crystal	symmetry	functional	result
rock salt ytterbium monotelluride	-	r2SCAN+rVV10	mean atoms-in-molecules (AIM) charge on Yb 1.44 e; mean atoms-in-molecules (AIM) charge on Te -1.44 e
LaCm$_{3}$O$_{4}$Br$_{4}$	Amm2	r2SCAN+rVV10	mean atoms-in-molecules (AIM) charge on La 2.09 e; average Bader charge of Cm 2.05 e; mean atoms-in-molecules (AIM) charge on O -1.33 e; mean atoms-in-molecules (AIM) charge on Br -0.73 e
Kurrol's salt (sodium metaphosphate)	P2$_{1}$/c	r²SCAN	mean atoms-in-molecules (AIM) charge on Na 0.91 e; mean atoms-in-molecules (AIM) charge on P 3.86 e; mean atoms-in-molecules (AIM) charge on O -1.59 e
CaHfRh4Si4	P4/mmm	r²SCAN	mean atoms-in-molecules (AIM) charge on Ca 1.40 e; mean atoms-in-molecules (AIM) charge on Hf 1.79 e; mean atoms-in-molecules (AIM) charge on Rh -1.12 e; mean atoms-in-molecules (AIM) charge on Si 0.32 e